| Crystal | Space group | Case | Method | Remark | Result |
|---|---|---|---|---|---|
| HfRhPtZn | I-4m2 | neutral Pt vacancy, 32-atom cell | r2SCAN+SOC | - | D(E) averaged from about 0.4 eV below to about 0.4 eV above EF 0.337 states/eV per atom |
| Al6AsSb5 | C2 | Sn_{Sb} (site 2 of 3), substitution level 1/20 | optB88-vdW | doubtful: it includes the strain energy of another functional's geometry | substitutional energy 1.04 eV |
| Sc3GaAl2N6 | Pm | neutral N vacancy (site 6 of 6), 24-atom cell, from the pure elements | SevenNet-l3i5 (machine-learned potential) | - | E_form 3.32 eV |
| Co2Hf3Ge4 (cobalt hafnium germanide) | C2/m | (010) surface plane, slab thickness = 7.9 Å | HSEsol | - | calculated electronic band gap 0.00 eV |